With rev-vdW-DF2, we obtain for Sn4Ge4SeSTe6 (Cm) a formation energy of -0.22 eV/atom.
Calculations on tetragonal PdTl2Br2Cl4 (I4/mmm, No. 139) with r2SCAN yield a formation energy of -0.87 eV/atom.
With r²SCAN+rVV10+SOC, we obtain for tetragonal hafnium tungsten silicide (Hf2WSi2) (P4/mbm, No. 127) (remark: doubtful: it includes the strain energy of another functional's geometry) a formation energy of -0.77 eV/atom.
Calculations on Y2Rh2Zn (Immm) with r²SCAN+D3(BJ) yield a formation energy of -0.82 eV/atom.
Calculations on orthorhombic SrYAgSTe2 (Cmcm, No. 63) with PET-MAD-S 1.6 (machine-learned potential) yield a formation energy of -1.59 eV/atom.
Calculations on monoclinic InGaAl8P8Sb2 (C2, No. 5) with PET-OMAD-S+D3(BJ) (machine-learned potential) yield a formation energy of -0.35 eV/atom.
With PBEsol, we obtain for Gd2Mo3O12 (P-421m) a formation energy of -2.55 eV/atom.
Calculations on rhombohedral HgGe2S2 (R-3m, No. 166) with optB88-vdW (remark: doubtful: it includes the strain energy of another functional's geometry) yield a formation energy of -0.31 eV/atom.
With PBEsol, we obtain for monoclinic titanium hafnium molybdenum carbide (Ti2HfMoC4) (C2/m, No. 12) a formation energy of -0.73 eV/atom.
Calculations on tetragonal Mg2TaPt3 intermetallic (P4/mmm, No. 123) with OFR2 (remark: doubtful: it includes the strain energy of another functional's geometry) yield a formation energy of -0.77 eV/atom.
Calculations on hexagonal hafnium rhodium germanide (HfRhGe) (P-62m, No. 189) with r2SCAN yield a formation energy of -0.92 eV/atom.
Calculations on monoclinic TlSeO2F (P2_1/m, No. 11) with r2SCAN yield a formation energy of -1.21 eV/atom.
With PBEsol, we obtain for monoclinic CrWCo10 intermetallic (Cm, No. 8) (remark: doubtful: it relaxed to a cell whose proportions differ from the given one's by over 8%) a formation energy of 0.04 eV/atom.
Calculations on tetragonal Ti4CSb2 (I4/mmm, No. 139) with r2SCAN yield a formation energy of -0.68 eV/atom.
Calculations on trigonal In6AsP5 (P31m, No. 157) with PBEsol yield a formation energy of -0.20 eV/atom.
Calculations on trigonal Al4P3As (P3m1, No. 156) with r2SCAN yield a formation energy of -0.71 eV/atom.
Calculations on B-V2O5 (C2/c, No. 15) with SCAN+rVV10 (remark: doubtful: it includes the strain energy of another functional's geometry) yield a formation energy of -2.54 eV/atom. Experimentally, V2O5 (Pmmn) has a formation enthalpy of -373 kcal/mol (298 K).
With HSE06, we obtain for trigonal Tl2Po (P3, No. 143) (remark: doubtful: it includes the strain energy of another functional's geometry) a formation energy of -0.25 eV/atom.
Calculations on orthorhombic PdIn2 intermetallic (Fddd, No. 70) with HSE06 (remark: doubtful: it includes the strain energy of another functional's geometry) yield a formation energy of -0.54 eV/atom.
Calculations on orthorhombic strontium calcium magnesium phosphide (SrCaMgP2) (Cmc2_1, No. 36) with r2SCAN yield a formation energy of -1.26 eV/atom.
Calculations on Sn2SSe3 (P-1) with PET-OMat-S+D3(BJ) (machine-learned potential) yield a formation energy of -0.42 eV/atom.
Calculations on alpha-UO3 (P-3m1, No. 164) with SevenNet-0 (machine-learned potential) yield a formation energy of -3.02 eV/atom. As measured, UO3 (orthorhombic) has a formation enthalpy of -3.171 eV/atom (298 K).
With r2SCAN, we obtain for Ba2AuSe (Cmcm) a formation energy of -1.54 eV/atom.
With WC, we obtain for rhombohedral Sr2SiGeH12 (R-3m, No. 166) (remark: doubtful: it includes the strain energy of another functional's geometry) a formation energy of -0.15 eV/atom.
With PET-OMat-S (machine-learned potential), we obtain for monoclinic Ga3Al2N3SbAs (Cm, No. 8) a formation energy of -0.29 eV/atom.
Calculations on monoclinic YSc3Si6Ge6 (Cm, No. 8) with PBEsol yield a formation energy of -0.45 eV/atom.
Calculations on tetragonal indium gallium arsenide (In4GaAs5) (I-4m2, No. 119) with r²SCAN+D3(BJ)-ATM (remark: doubtful: it includes the strain energy of another functional's geometry) yield a formation energy of -0.37 eV/atom.
Calculations on CaHfS3 (Pnma) with HSE06 yield a formation energy of -1.95 eV/atom.
Calculations on orthorhombic NdIrInAlGa3 (Fmmm, No. 69) with PBEsol (remark: not the ground state) yield a formation energy of -0.58 eV/atom.
Calculations on trigonal Mo2Zn intermetallic (P-3m1, No. 164) with HSE06 (remark: doubtful: it includes the strain energy of another functional's geometry) yield a formation energy of 0.08 eV/atom.
With LAK, we obtain for orthorhombic Ag5Pd3Al intermetallic (Imm2, No. 44) (remark: doubtful: it includes the strain energy of another functional's geometry) a formation energy of -0.12 eV/atom.
Calculations on tetragonal Zr2N2O (I4/mmm, No. 139) with r²SCAN+D3(BJ)-ATM yield a formation energy of -2.36 eV/atom.